Simulation summary

When the (0001) face of As1 Bi3 Te6 (R3m) is calculated with r2SCAN+rVV10, the specific surface energy is 0.16 J/m^2. When the (100) surface of spinel ZnFe2O4 (Fd-3m) is calculated with r2SCAN (remark: may be polar), the specific surface energy is 1.19 J/m^2. We ran PBEsol on the (01-12) face of Co3 Ga2 Ta1 (P-3m1) and found that its specific surface energy is 1.98 J/m^2. We ran PBEsol on the (001) surface of Sr2ZnAl3 (Cm) and found that its specific surface energy is 0.61 J/m^2. When the (0001) face of uranyl fluoride (R-3m) is calculated with r2SCAN+rVV10, the specific surface energy is 0.11 J/m^2. We ran r2SCAN on the (21-31) face of Fe1 La3 Mn1 S7 (P63) (remark: may be polar) and found that its specific surface energy is 0.74 J/m^2. We ran r2SCAN on the (211) face of L12 TiZn3 and found that its specific surface energy is 1.69 J/m^2. When the (103) surface of La3BiO2 (I4/mmm) is calculated with r2SCAN, the specific surface energy is 0.71 J/m^2. We ran r2SCAN on the (011) face of Al1 Ca2 N4 P1 (Pmmn) and found that its specific surface energy is 1.18 J/m^2. We ran r2SCAN+rVV10 on the (11-1) face of F5 Hg2 Si1 (Cm) and found that its specific surface energy is 0.30 J/m^2. When the (101) surface of LaRhBi2 (P4/nmm) is calculated with r2SCAN+rVV10, the specific surface energy is 0.81 J/m^2. We ran r2SCAN on the (0001) face of Mg1 Rh4 Tm3 (R-3m) and found that its specific surface energy is 1.77 J/m^2.